Task: estimate the DFT-r2SCAN result for Ga3Mn4Ti2C3 in C2/c, No. 15.
Answer: magnetisation 0.83 T and spin polarisation at Fermi level 7 %

Q: What does r2SCAN+rVV10 give for BiRbPo2 in R-3m, No. 166?
A: The mean Bader charge (Rb) is 0.75 e, the mean Bader charge (Bi) is 0.70 e and the mean Bader charge (Po) is -0.73 e.

Task: estimate the DFT-r2SCAN result for Cu8Mg3Ge in R3m, No. 160.
Answer: width of hyperbolic range 0.00 eV and mean interband ε2 from 800 to 2500 nm 57

Task: estimate the r2SCAN+rVV10 result for C10H15Cl in P-1, No. 2.
Answer: bulk over shear modulus 2.28, longitudinal sound speed 3.56 km/s, transverse sound speed 1.88 km/s, mean sound speed 2.10 km/s, Debye temperature 313 K and minimum lattice thermal conductivity 1.0 W/(m K)

Q: What does DFT-r2SCAN give for Ga2Ni7Ge2 in P-6m2, No. 187?
A: The field gradient Vzz (Ge) is 14.1 ×10²¹ V/m², the field gradient's asymmetry (Ge) is 0.00, the quadrupole coupling size (Ge) is 66.9 MHz and the highest NQR line (Ge) is 11.2 MHz.

Task: estimate the DFT-r2SCAN result for ordered Mg2.5Zn0.5N2 in Pmmn, No. 59.
Answer: mean Bader basin volume (Mg) 5.4 Å³, mean Bader basin volume (Zn) 11.7 Å³ and mean Bader basin volume (N) 20.7 Å³

Task: estimate the DFT-r2SCAN result for Zn2NiCa2 in C2/m, No. 12.
Answer: states at the Fermi level 0.62 per eV per atom

Task: estimate the DFT-r2SCAN result for Sc4TeSe2 in Cmcm, No. 63.
Answer: electrons per atom (filled shells, Se 4p) 4.7 and band centre from the Fermi level (filled shells, Se 4p) -5.31 eV

Q: What does DFT-r2SCAN give for Ga4Pd2RuY in R-3m, No. 166?
A: The interband ε2 (3 eV) is 14 and the interband ε2 (5 eV) is 8.7.

Q: What does r2SCAN+rVV10 give for ordered Ba0.5Ca0.5AgBi in P-3m1, No. 164?
A: The energy of formation is -0.72 eV per atom.

Task: estimate the r2SCAN+U result for hexagonal NiAgO2 in P63/mmc, No. 194.
Answer: mean Bader charge (Ag) 0.56 e, mean Bader charge (Ni) 1.43 e and mean Bader charge (O) -1.00 e

Q: What does DFT-r2SCAN give for Sc5GeBi2 in Pnma, No. 62?
A: The net spin moment (with spin-orbit coupling) is 1.75 μB per formula unit.

Task: estimate the DFT-r2SCAN result for SrScF5 in Immm.
Answer: electron density of states mass 11 m_e, effective density of conduction states at 300 K 9.4e+20 per cm³, distance to the next conduction band 0.21 eV, hole mass 12 m_e, hole density of states mass 17 m_e and effective density of valence states at 300 K 1.8e+21 per cm³

Q: What does DFT-r2SCAN give for PdNi4Mo in F-43m, No. 216?
A: The calculated band gap is 0.00 eV.

Task: estimate the DFT-r2SCAN result for RuRh2Ba3O9 in R3m, No. 160.
Answer: mean Bader charge (Ba) 1.64 e, mean Bader charge (Rh) 1.44 e, mean Bader charge (Ru) 1.98 e and mean Bader charge (O) -1.08 e

Q: What does DFT-r2SCAN give for NiCo2Ti in P4/mmm, No. 123 (remark: metallic, and in good metals electrons carry most of the heat)?
A: The bulk over shear modulus is 1.93, the longitudinal sound speed is 6.34 km/s, the transverse sound speed is 3.51 km/s, the mean sound speed is 3.91 km/s, the Debye temperature is 515 K and the minimum lattice thermal conductivity is 1.5 W/(m K).

Task: estimate the r2SCAN+U result for WCaF6 in R-3, No. 148 (remark: elastically unstable).
Answer: elastic constant (C11) -6.9 GPa, elastic constant (C12) 14.3 GPa, elastic constant (C13) 9.9 GPa, elastic constant (C33) 40.1 GPa, elastic constant (C44) 12.3 GPa and elastic constant (C14) -5.8 GPa

Task: estimate the DFT-r2SCAN result for Pu4US10 in I4/m, No. 87.
Answer: mean Bader basin volume (U) 18.5 Å³, mean Bader basin volume (Pu) 18.6 Å³ and mean Bader basin volume (S) 24.7 Å³

Q: What does DFT-r2SCAN give for NbO2F in P-1, No. 2?
A: The distance to the next valence band is 0.18 eV.

Task: estimate the r2SCAN+rVV10 result for C13H13O5PW in P-1, No. 2.
Answer: electrons per atom (filled shells, W 5d) 5.2, band centre from the valence band top (filled shells, W 5d) -2.20 eV, electrons per atom (filled shells, H 1s) 0.7, band centre from the valence band top (filled shells, H 1s) -5.19 eV, electrons per atom (filled shells, C 2p) 2.7 and band centre from the valence band top (filled shells, C 2p) -4.86 eV

Task: estimate the DFT-r2SCAN result for AuPt3Ba6 in P21/m, No. 11.
Answer: resistivity times mean free path along worst axis 65.2 ×10⁻¹⁶ Ω m²

Q: What does r2SCAN+U give for MoPaPb2O6 in C2/m, No. 12?
A: The nearest neighbours (Pa–O) is 2.11 Å, the nearest neighbours (Mo–O) is 2.13 Å and the nearest neighbours (Pb–O) is 2.53 Å.

Task: estimate the r2SCAN shifted to the HSE06 gap result for NaSeO2Br in P21/m.
Answer: refractive index at 589 nm (at 46° from a) 1.89, refractive index at 589 nm (at 33° from c) 2.18 and refractive index at 589 nm (along b) 2.36

Q: What does DFT-r2SCAN give for KGaOS in Pmc21?
A: The distance to the next valence band is 0.20 eV.